DFT results

Task: estimate the PBEsol result for Cu2Ir4TiZr (P4/mmm).
Answer: calculated band gap 0.0 eV